| Compound | Functional | Remark | Result |
|---|---|---|---|
| TiC(100) (Fm3̄m)/LuNiSb(100) (F4̄3m) stack | r2SCAN+rVV10 | this method failed a lab check: work of separation | interface separation energy 1.87 J m⁻² |
| Fd-3m Y2Ti2O7(100) on Ia-3 AgSbF6(100) | r2SCAN+rVV10 | - | interface separation energy 0.856 J m⁻²; minimum distance across the interface d_min 2.19 Å; dipole potential step across the interface 0.132 eV |
| NbN(100) (Fm3̄m)/Pb(100) (Fm3̄m) stack | r2SCAN+rVV10 | - | interface separation energy 1.02 J m⁻²; minimum distance across the interface d_min 2.60 Å; work function of the film minus that of the substrate -0.902 eV |
| Fd-3m HfW2(100) on Fm-3m Cu(100) | r2SCAN+rVV10 | - | interface separation energy 4.03 J m⁻²; minimum distance across the interface d_min 2.45 Å; work function of the film minus that of the substrate -0.402 eV |
| YSe(100) (Fm3̄m)/AlAs(100) (F4̄3m) stack | r2SCAN+rVV10 | this method failed a lab check: work of separation | interface separation energy 1.21 J m⁻² |
| TmAu(110) (Pm3̄m)/Cu(110) (Fm3̄m) stack, lattice match 2 | r2SCAN+rVV10 | - | interface separation energy 3.20 J m⁻²; minimum distance across the interface d_min 2.60 Å; work function of the film minus that of the substrate -1.06 eV |
| Ti₅Te₄(110) (I4/m)/TiN(100) (Fm3̄m) stack | r2SCAN+rVV10 | - | interface separation energy 0.814 J m⁻²; minimum distance across the interface d_min 2.12 Å; work function of the film minus that of the substrate 0.993 eV |
| Pb₃O₄(110) (Pbam)/CaGeN₂(110) (I4̄2d) stack | r2SCAN+rVV10 | - | interface separation energy 0.691 J m⁻²; minimum distance across the interface d_min 1.94 Å; dipole potential step across the interface 0.287 eV |